First-principles data

| Crystal | Space group | Case | Functional | Remark | Result |
|---|---|---|---|---|---|
| NaZn₇O₈ | Fmm2 | closely spaced impurity pair | PBEsol | - | calculated largest energy gap near the Fermi level 1.085 eV; calculated electronic gap between occupied and empty levels 0.000 eV |
| ScHfAg | - | (001)-oriented slab, approximately 12 Å in thickness, {001}-oriented in the parent tetragonal frame, yttrium in place of the outermost scandium | LDA | - | mean density of states in a window of roughly ±0.2 eV centred on E_F 1.392 states/eV per atom |
| MgRuFeP2 | I-4m2 | Pt substituting for Ru, 1 in 5 | PET-OMat-S (machine-learned potential) | - | substitution energy E_sub 0.65 eV |
| niobium indium carbide MAX phase | - | neutral C-site vacancy, 32-atom supercell | r2SCAN+rVV10 | - | mean density of states in a window of roughly ±0.4 eV centred on E_F 0.457 states/eV per atom |
| ScAgZn2 | Fm-3m | La substituting for Sc, 1 in 8 | optB88-vdW | doubtful: it includes the strain energy of another functional's geometry | substitution energy E_sub 0.44 eV |
| PtNi₂(0 1 0) surface | C2/m | film thickness 5.5 Å | PBEsol | - | net magnetization 0.64 μB/atom |
| Zr2NiCu | P21/m | (001) surface, 17.8 Å film | r2SCAN+rVV10+SOC | - | mean density of states in a window of roughly ±0.2 eV centred on E_F 0.812 states/eV per atom |
| ScHf₅C₆ | - | (010)-oriented slab, roughly 10 Å in thickness, a {110} face of the cubic parent, outermost hafnium substituted with zirconium | r2SCAN | - | mean density of states in a window of roughly ±0.2 eV centred on E_F 0.321 states/eV per atom |
| Y₃PdAg₂ | P3̄m1 | Pt replacing Pd, sublattice concentration 1/6 | HISS | - | mean density of states in a window of roughly ±0.4 eV centred on E_F 0.533 states/eV per atom |
| perovskite LuGaO₃(1 0 0) surface | - | film thickness 5.5 Å | SOGGA | - | VBM depth below vacuum 5.71 eV |
| Rb4PtP2 | C2/m | - | WC | - | mean density of states in a window of roughly ±0.4 eV centred on E_F 0.706 states/eV per atom |
| VNi₁₂Ga₃ | P4/mmm | - | MACE-MPA-0 (machine-learned potential) | - | bulk modulus 185 GPa |
| Mn₆Ge₂P(101̄0) surface | P6̄2m | film thickness 10.9 Å | HSEsol | - | calculated VBM–CBM gap 0.00 eV |
| In₃BiSe(1 0 0) surface | P2₁/m | film thickness 19.5 Å | PET-MAD-S 1.6 (machine-learned potential) | - | γ_surf 0.51 J/m2 |
| Ga5Al3Se7S | P3m1 | P substituting for Se (site 3 of 7), 3.57% P | LDA | - | total magnetization of the cell 0.999 μB; highest spin moment of any atom 0.406 μB |
| ZrPtZn2 | F-43m | - | PBEsol | - | mean density of states in a window of roughly ±0.2 eV centred on E_F 0.405 states/eV per atom; average v_F 3.511 10⁵ m/s; Hill shear modulus 28.35 GPa; VRH Young's modulus 80.11 GPa; single-crystal elastic constant C11 165.1 GPa; single-crystal elastic constant C12 147.2 GPa |